Calculated properties

Within PBEsol, InGa2AlAs4 (C2) is found to have an electron effective mass of 0.04 m_0.
A neutral W monovacancy (site 1 of 3) in TaNbW6 (Cmmm) (32-atom cell, from the pure elements) was studied in PBEsol, where its E_f equals 3.76 eV.
Within PBE0, substitutional P on the O site (next to 2 Ca and 4 Sr) in Sr3CaO4 (Cmmm) (1 in 16) (remark: doubtful: the run may have ended in a false, metastable or unconverged electronic or spin state) is found to have a calculated widest band gap in the vicinity of the Fermi level of 2.729 eV and a calculated energy of the lowest unoccupied state relative to the highest occupied state of 0.000 eV.
Within r²SCAN, Ti3V3Pt2 (R32) is found to have a density of 9.709 g/cm³, an average nearest-neighbour interatomic distance of 2.517 angstrom, a unit cell dimension a of 6.925 angstrom, a lattice parameter c of 8.482 angstrom, an average bond length from Ti to its 14 closest atoms of 2.847 angstrom and an average bond length from V to its 14 closest atoms of 2.844 angstrom.
A two-dimensional structure of NbWS2Te2 (Cm) (1 layer) was studied in rVV10, where its energy of cleavage equals 0.48 J/m2.
The (11-20) surface of BaSbAsO6 (P312) (7.7 Å film) was studied in r²SCAN+rVV10, where its ionization potential equals 7.17 eV.
Within r²SCAN, YSc2In2N5 (1 1 0) (I4/mmm) (9.3 Å film) is found to have an average nearest-neighbour interatomic distance of 2.249 angstrom, a slab thickness between the outermost nuclei of 7.321 angstrom and a minimum interatomic distance of 2.158 angstrom.
Substitutional K on the Sr site in LiSrBO3 (P21/c) (1 in 4) was studied in r²SCAN, where its unit cell dimension a equals 6.489 angstrom, its cell parameter along the b axis equals 6.782 angstrom, its lattice parameter c equals 7.645 angstrom, its average bond length at the dopant site (7 nearest neighbors) equals 2.741 angstrom and its change in average atomic volume equals 1.845 %.
A neutral O monovacancy in LaPtAlO6 (P312) (27-atom cell, from the pure elements) was studied in PBEsol, where its E_f equals 1.46 eV.
Sr4SiGeO8 (Cmmm) was studied in HSE06 (remark: doubtful), where its harmonic average of the effective mass of holes over crystal directions equals 1.402 m_0.
Within r²SCAN, ScHfCo4 (F-43m) is found to have a unit cell dimension a of 6.783 angstrom.
Within HSE06, a neutral As monovacancy (site 1 of 2) in In8N3As5 (I-4m2) (32-atom cell) is found to have a density of states within about 0.4 eV of the Fermi energy of 0.100 states/eV per atom.
Within optB86b-vdW, Ti3Co2Cu (1 1 0) (P4/mmm) (8.3 Å film) is found to have a net magnetization of 0.00 μB/atom.
Within LDA, KNO2 (0 0 1) (P21/c) (16.8 Å film) is found to have an electron affinity χ of 2.73 eV.
Within MACE-MPA-0 (machine-learned potential), MoRh3Al2 (P4/mmm) is found to have a modulus of rigidity (Hill average) of 120.1 GPa, a polycrystalline Young's modulus (Hill) of 306.6 GPa, an elastic stiffness coefficient c11 of 407.4 GPa, an elastic stiffness coefficient c12 of 128.1 GPa, an elastic stiffness coefficient c13 of 167.0 GPa and an elastic stiffness coefficient c33 of 324.6 GPa.
Substitutional La on the Ta site in M'-type GdTaO4 (1 in 4) was studied in r²SCAN (remark: doubtful: it includes the strain energy of another functional's geometry), where its energy of substitution equals 4.80 eV.
Within PBEsol, GaAl4As2Sb3 (0 1 0) (Cm) (8.4 Å film) is found to have an ionization potential of 4.99 eV.
InCu3O2 (1 1 0) (Cmce) (4.6 Å film) was studied in vdW-DF-cx, where its ionization potential equals 4.55 eV.
Within PBEsol, substitutional Zn on the In site in CuAu-type CuInS2 (1 in 8) is found to have an energy of substitution of -0.15 eV.
Within HSE06, HfAuAl (P-62m) is found to have a density of states within about 0.2 eV of the Fermi energy of 0.239 states/eV per atom.
Within r²SCAN, Co3CuAu5In6 (P31m) (middle pair) (remark: doubtful: it includes the strain energy of another functional's geometry) is found to have a pair interaction energy (negative = attractive) of 0.454 eV.
Within r²SCAN+SOC, VRu2Zn (Fm-3m) is found to have a density of states within about 0.4 eV of the Fermi energy of 0.784 states/eV per atom.
Within GW (G0W0@r²SCAN), TiC2O6 (P21/c) is found to have a calculated widest band gap in the vicinity of the Fermi level of 4.007 eV and a calculated energy of the lowest unoccupied state relative to the highest occupied state of 4.007 eV.
Ti2NiAu (1 1 0) (P4mm) (11.1 Å film) was studied in HISS (remark: doubtful: it includes the strain energy of another functional's geometry), where its surface energy γ equals 1.71 J/m2.